Calculated properties

According to BEEF-vdW, BCTi₂ [Cmcm] (compare: mixture) has a formation energy calculated with the BEEF-vdW functional of -0.835 eV/atom, a Bayesian error estimate for the energy of formation (BEEF-vdW) of 0.114 eV/atom, an uncertainty in the energy above the competing-phase mixture of 14 meV atom⁻¹ and a proportion of ensemble members predicting it to be more stable than the competing-phase mixture of 0.00 %.
According to BEEF-vdW, MgAgAs-type BiNiPr (compare: mixture) has a formation energy calculated with the BEEF-vdW functional of -0.621 eV/atom, a Bayesian error estimate for the energy of formation (BEEF-vdW) of 0.133 eV/atom, an uncertainty in the energy above the competing-phase mixture of 62 meV atom⁻¹ and a proportion of ensemble members predicting it to be more stable than the competing-phase mixture of 55 %.